DFT results

MnFe2Pt9 (space group P4/mmm); HSE06 (remark: not the ground state); enthalpy of formation -0.52 eV atom⁻¹
CaCdGa3 (space group I-4m2); r2SCAN; enthalpy of formation -0.38 eV atom⁻¹
Mn2FeNi6 (space group C2/m); r2SCAN; enthalpy of formation -0.13 eV atom⁻¹
CsGeBiBr6 (space group P312); r2SCAN; enthalpy of formation -1.15 eV atom⁻¹
WSeTe (space group C2/m), C2/m-ordered, unlike-pair fraction 55%; PET-OMAD-S+D3(BJ) (machine-learned potential); enthalpy of formation -0.29 eV atom⁻¹
Rb3CrSe4 (space group I-43m); SevenNet-l3i5 (machine-learned potential); enthalpy of formation -0.84 eV atom⁻¹
Cu3CS4 (space group I-42m); PET-OMat-S (machine-learned potential); enthalpy of formation 0.01 eV atom⁻¹
SiS2 (space group P6322); rVV10; enthalpy of formation -0.44 eV atom⁻¹; vs experiment: SiS2 (Ibam): formation enthalpy -250.6 kJ/mol (298 K)
SnGeSi4 (space group Cm); PBEsol; enthalpy of formation 0.06 eV atom⁻¹
RhCo (space group C2/m); r2SCAN (remark: doubtful: it includes the strain energy of another functional's geometry); enthalpy of formation 0.05 eV atom⁻¹
C10H4Br2N4S4 (space group P21/c); LDA (remark: doubtful: it includes the strain energy of another functional's geometry); enthalpy of formation 0.10 eV atom⁻¹
Sn6Ge5Si5 (space group P3m1); MACE-MPA-0 (machine-learned potential); enthalpy of formation 0.09 eV atom⁻¹
BaAgBiTe3 (space group P21/m); vdW-DF2 (remark: doubtful: it includes the strain energy of another functional's geometry); enthalpy of formation -0.69 eV atom⁻¹
Mg2Nb3O8 (space group C2/m); PBEsol (remark: doubtful: a missing or small moment may come from starting with too little spin, or none); enthalpy of formation -2.64 eV atom⁻¹
Sn2Cd3Hg3Se2Te6 (space group P1); MACE-MPA-0 (machine-learned potential); enthalpy of formation -0.28 eV atom⁻¹
ScFeNiGe2 (space group I-4m2); OFR2 (remark: doubtful: it includes the strain energy of another functional's geometry); enthalpy of formation -0.47 eV atom⁻¹